First-principles data

YZn3 (Pnma, orthorhombic) | DFT-r2SCAN | root-mean-square Fermi velocity: 0.49 ×10⁶ m/s | Allen–Dynes logarithmically averaged phonon energy: 13 meV | coupling-weighted RMS phonon energy: 15 meV | electron-phonon coupling constant λ times mean square phonon energy: 92 meV² | phonon energy at which the cumulative electron-phonon coupling λ(ω) reaches half its total: 13 meV | maximum phonon energy: 27 meV
orthorhombic NaClO4 (Cmcm, orthorhombic), free carriers (electrons) | r2SCAN with spin–orbit coupling | thermoelectric power at 600 K and a carrier density of 1e+18 cm⁻³: -520 μV/K | thermoelectric power at 600 K and a carrier density of 1e+19 cm⁻³: -324 μV/K | thermoelectric power at 600 K and a carrier density of 1e+20 cm⁻³: -144 μV/K
Li16Ta2ON8 (R-3, rhombohedral), at T = 600 K | DFT-r2SCAN | cutoff frequency for 50% of the phonon heat transport: 65 cm-1 | cutoff frequency for 90% of the phonon heat transport: 218 cm-1
Zr5Pb3Se (P63/mcm, hexagonal) | DFT-r2SCAN | maximum phonon frequency: 267 cm-1 | first moment of the normalized phonon density of states: 135 cm-1 | first-moment Debye temperature: 258 K | maximum phonon gap: 0 cm-1 | zero-point energy: 25.0 meV per atom | specific heat at constant volume at 298 K: 0.187 J/(g K)